Computed values

At the optB88-vdW level, Si2C3 [Imma, no. 74] (lattice fixed to that of Ge2C3) shows a density of states within about 0.2 eV of the Fermi energy of 0.278 states/eV per atom.